Q: What does GGA-PBEsol give for ZnGa5 (space group Cmmm)?
A: The volume is 17.1 Å³/atom.

Q: What does r2SCAN+D3(BJ) give for C5H6N2O5 (space group P-1) (+1.2% biaxial strain parallel to (001))?
A: The hole mass (harmonic mean over directions) is 2.193 m_e, the energy relative to the unstrained cell is 0.217 meV/atom and the mean in-plane stress, positive in tension is 0.350 GPa.

Q: What does GGA-PBEsol give for HgCuO (space group P21/m)?
A: The energy of formation is -0.26 eV/atom.

Task: estimate the r2SCAN+rVV10 result for Fe4O5 (space group Cmcm) (remark: not the ground state).
Answer: energy of formation -1.52 eV/atom

Task: estimate the PET-OMat-S (machine-learned potential) result for SrCa3Mg4 (space group P4/mmm).
Answer: bulk modulus 22 GPa

Q: What does r2SCAN+rVV10 give for TaZrSTe3 (space group P3m1)?
A: The elastic constant C33 is 38.95 GPa, the elastic constant C44 is 14.44 GPa and the Poisson's ratio (Hill average) is 0.224.

Task: estimate the GGA-PBEsol result for SrCuGe3 (space group I4mm) (lattice parameters set to SrPdGe3 values).
Answer: bulk modulus 61 GPa

Task: estimate the PET-OMat-S (machine-learned potential) result for Co5Cu (space group P-6m2).
Answer: shear modulus (Hill average) 81.51 GPa, Young's modulus (Hill average) 210.4 GPa, elastic constant C11 294.1 GPa, elastic constant C12 127.9 GPa, elastic constant C13 86.29 GPa and elastic constant C33 318.8 GPa

Q: What does HSE give for Hf5Cd4Al (space group P4/mmm)?
A: The theoretical band gap is 0.00 eV.

Q: What does HSE06+D3 give for BiSe2 (space group C2/m) (under uniaxial strain of -3.6% in the [010] direction)?
A: The lattice constant a is 16.87 Å, the lattice constant b is 4.008 Å, the lattice constant c is 12.27 Å, the density is 7.445 g/cm³, the mean distance to the nearest neighbour is 2.591 Å and the shortest distance from Bi to its first shell of neighbours is 2.709 Å.

Task: estimate the PET-OMat-S (machine-learned potential) result for Hf2Ir2Co2InGa (space group P-4m2) (-2% biaxial strain parallel to (001)).
Answer: energy relative to the unstrained cell 8.954 meV/atom and mean in-plane stress, positive in tension -4.473 GPa

Task: estimate the r²SCAN result for Fr2Cu2Br3Cl3 (space group R-3m).
Answer: theoretical band gap 0.00 eV